PBEsol predicts that Cu2MnSnS4 (I-42m) (on the lattice of Cu2MnSnSe4) has an average nearest-neighbor distance of 2.435 Å and a mean bond length between the S site and its 4 nearest neighbours of 2.463 Å.
r2SCAN gives Ga2MgC2 (P-6m2) (remark: doubtful) an average nearest-neighbor distance of 2.022 Å and a c-axis lattice parameter of 6.088 Å.
PBE gives ordered Hf0.25Ti0.75S2 (P-4m2) (lattice fixed to that of HfZr3S8) an average nearest-neighbor distance of 2.489 Å and a mean bond length between the Ti site and its 4 nearest neighbours of 2.476 Å.
PBEsol gives YSc2GaN4 (Cm) (on the lattice of YSc2InN4) an average nearest-neighbor distance of 2.237 Å and a mean bond length between the Ga site and its 6 nearest neighbours of 2.255 Å.
r2SCAN predicts that NaBaZrBiO6 (P4/nmm) (-1.5% uniaxial strain along [110], other dimensions held) has an average nearest-neighbor distance of 2.228 Å, a shortest O–neighbor distance in the first coordination shell of 2.008 Å and a longest O–neighbour distance in the first coordination sphere of 2.175 Å.
r2SCAN gives ordered Si0.25Ge0.75O2 (C2) (uniaxially strained by +2% along [010], zero transverse strain) an average nearest-neighbor distance of 1.694 Å, a shortest O–neighbor distance in the first coordination shell of 1.622 Å and a longest O–neighbour distance in the first coordination sphere of 1.750 Å.
PBE gives ordered Ni2In1.5Al1.5 (P2/m) (uniaxially strained by +2.4% along [100], zero transverse strain) an average nearest-neighbor distance of 2.496 Å, a shortest Ni–neighbor distance in the first coordination shell of 2.413 Å and a longest Ni–neighbour distance in the first coordination sphere of 2.834 Å.
r2SCAN predicts that indium arsenide (P4/mmm) (lattice fixed to that of InSb) has an average nearest-neighbor distance of 3.048 Å and a mean bond length between the As site and its 6 nearest neighbours of 3.066 Å.
PBE predicts that Pt3Sn (Pm-3m) (on the lattice of Ti3Sn) has an average nearest-neighbor distance of 2.944 Å and a mean bond length between the Pt site and its 12 nearest neighbours of 2.944 Å.
PBEsol predicts that a two-dimensional crystal of GeGa2Te4 has an average nearest-neighbor distance of 2.761 Å, a vertical height h between the lowest and highest atoms of 10.11 Å, an a of 4.004 Å and a mean bond length between the Ga site and its 6 nearest neighbours of 2.841 Å.
PBEsol gives ordered AlAs0.5Sb0.5 (R3m) (uniaxially strained by -4.5% along [0001], zero transverse strain) an average nearest-neighbor distance of 2.476 Å, a shortest As–neighbor distance in the first coordination shell of 2.412 Å and a longest As–neighbour distance in the first coordination sphere of 2.500 Å.
LDA gives Li8GeO6 (P63cm) (uniaxially strained by +4.5% along [1-100], zero transverse strain) an average nearest-neighbor distance of 1.864 Å, a shortest O–neighbor distance in the first coordination shell of 1.751 Å and a longest O–neighbour distance in the first coordination sphere of 2.258 Å.
LDA gives Al2InP3 (I-4m2) (lattice fixed to that of InAl2As3) an average nearest-neighbor distance of 2.475 Å and a mean bond length between the P site and its 4 nearest neighbours of 2.500 Å.
PBEsol predicts that AuAgCo2 (P-6m2) (uniaxially strained by +2.25% along [1-100], zero transverse strain) has an average nearest-neighbor distance of 2.700 Å, a shortest Co–neighbor distance in the first coordination shell of 2.692 Å and a longest Co–neighbour distance in the first coordination sphere of 2.757 Å.
PBE gives a two-dimensional crystal of Bi2MnS4 an average nearest-neighbor distance of 2.686 Å, a vertical height h between the lowest and highest atoms of 9.616 Å, an a of 3.943 Å and a mean bond length between the S site and its 3 nearest neighbours of 2.680 Å.
PBEsol predicts that Al2In4P3As3 (Pmm2) (-3% biaxial strain parallel to (001), zero out-of-plane strain) has an average nearest-neighbor distance of 2.446 Å, a shortest P–neighbor distance in the first coordination shell of 2.359 Å and a longest P–neighbour distance in the first coordination sphere of 2.503 Å.